* Y6Cu2Al (Immm): r2SCAN elastic stiffness constant C11 86.3 GPa, elastic stiffness constant C12 36.6 GPa, elastic stiffness constant C13 47.1 GPa, elastic stiffness constant C22 98.4 GPa, elastic stiffness constant C23 33.8 GPa, elastic stiffness constant C33 87.5 GPa
* Ba2Eu2BiSbO (I4mm): r2SCAN+rVV10 Sb 5p orbital occupancy per atom 4.4, antimony 5p band centre (filled states only, Fermi level at zero) -2.24 eV, O 2p orbital occupancy per atom 4.9, oxygen 2p band centre (filled states only, Fermi level at zero) -4.31 eV
* Cu2B2SeS3 (C2): r2SCAN elastic stiffness constant C11 202 GPa, elastic stiffness constant C12 86.4 GPa, elastic stiffness constant C13 61.5 GPa, elastic stiffness constant C22 174 GPa, elastic stiffness constant C23 83.0 GPa, elastic stiffness constant C33 204 GPa
* CaCrIrO6 (P-31c): HSE06 theoretical band gap 1.32 eV
* Ag3TeSe (R-3m): r2SCAN+rVV10 Im ε_inter at ħω = 3 eV 7.9, Im ε_inter at ħω = 5 eV 7.5
* C12H11N5O2S (P-1): r2SCAN+rVV10 mean Bader basin volume V_Bader of C 9.5 Å³, mean Bader basin volume V_Bader of H 5.9 Å³, mean Bader basin volume V_Bader of O 14.6 Å³, mean Bader basin volume V_Bader of N 13.3 Å³, mean Bader basin volume V_Bader of S 32.5 Å³
* Rb2Ca2US6 (C2/m): r2SCAN+SOC spin-splitting energy ΔE (VB) 0.00 meV, VB spin-splitting coefficient α 0.00 eV Å, conduction-band spin splitting 0.00 meV, spin-splitting parameter α of the conduction band 0.00 eV Å
* Ca2Ir2In3Ga (Cm): r2SCAN Ir–Ga nearest-neighbor distance 2.58 angstrom, Ir–In nearest-neighbor distance 2.71 angstrom, Ca–Ir nearest-neighbor distance 2.91 angstrom
* Ba6NiAgAu2 (R3): r2SCAN mean Bader basin volume V_Bader of Ba 40.1 Å³, mean Bader basin volume V_Bader of Ni 41.8 Å³, mean Bader basin volume V_Bader of Ag 49.0 Å³, mean Bader basin volume V_Bader of Au 48.6 Å³
* Y5Pd4Ga (P4/mmm): r2SCAN N(E_F) 0.54 per eV per atom
* BaAl4Sb2O12 (I4/m), Sb-121 Mossbauer data: r2SCAN δ_IS (Sb, rel. to InSb) 8.24 mm/s, Sb quadrupole coupling constant -1.94 mm/s, electric field gradient V_zz at Sb 4.42 ×10²¹ V/m², EFG asymmetry parameter η at the Sb site 0.62
* SrInMoF6 (P-31c): r2SCAN+U electron effective mass in the ab plane 1.1 m₀, effective electron mass in the c direction 0.49 m₀
* YMg3Cu8 (R3m): r2SCAN N(E_F) 0.51 per eV per atom
* Y3Ru3Al (Cmcm): r2SCAN mean Bader basin volume V_Bader of Y 16.1 Å³, mean Bader basin volume V_Bader of Ru 28.0 Å³, mean Bader basin volume V_Bader of Al 12.4 Å³
* C15H18N2O2 (P-1): r2SCAN+rVV10 mean Bader basin volume V_Bader of C 10.0 Å³, mean Bader basin volume V_Bader of H 5.9 Å³, mean Bader basin volume V_Bader of O 16.8 Å³, mean Bader basin volume V_Bader of N 15.4 Å³
* In2UBr2Cl4 (C2/m): r2SCAN+U net magnetic moment μ 0.22 μB/atom